According to HISS, V_Ge near the interface of HfO2 over SiO2 on Si0.75Ge0.25(001) biaxially strained to Si (interface 4 (SiO2 at the lower (001) face of Si0.75Ge0.25), 7.3 Å into Si0.75Ge0.25, bonded to 1 Ge + 3 Si) (remark: one site in one model; a nearby site is lower; a lower state of another sort isn't counted; the defect moves or rebonds away from this site; not converged with the cell's size; the same calculation in HSE06 missed its lab check) has a +1/0 trap level above the Si0.75Ge0.25 valence band edge of 0.21 eV.